GGA-PBEsol predicts that Pb4SeS2Te (space group Cmmm) (remark: doubtful: the cell and its end members may not have kept one structure) has an energy of mixing from Pb4Se3Te and Pb4S3Te in the Cmmm structure of 19.79 meV/atom. PET-MAD-S 1.6 (machine-learned potential) predicts that CsMgTlF4 (space group I4mm) has a lowest optical phonon at the zone centre (negative if imaginary) of 43.53 cm⁻¹. PET-OMAD-S (machine-learned potential) gives IrZnIn2 (space group P6_3/mmc) an elastic constant C44 of 35.18 GPa, a Poisson's ratio (Hill average) of 0.349, a longitudinal speed of sound in a polycrystal of 4.015 km/s, a transverse speed of sound in a polycrystal of 1.935 km/s and an elastic Debye temperature of 246.4 K. LDA gives Ti2Pt (space group I4/mmm) (remark: without LO-TO splitting) a highest zone-center phonon of 333 cm-1. rVV10 predicts that GaSnSe3 (space group P-31m) has a lowest optical phonon at the zone centre (negative if imaginary) of 28.33 cm⁻¹. WC predicts that NiRu3Cu8 (space group P-3m1) (with the lattice vectors of Co3NiCu8) has a density of states within about 0.4 eV of the Fermi level of 0.670 states/eV per atom. vdW-DF-cx predicts that ZrW2Si2 (space group P4/mbm) (with the lattice vectors of ZrTa2Si2) has a density of states within about 0.2 eV of the Fermi level of 0.659 states/eV per atom. PET-MAD-S 1.6 (machine-learned potential) gives InAl2AsSb2 (space group P3m1) a volume of 29.0 Å³/atom.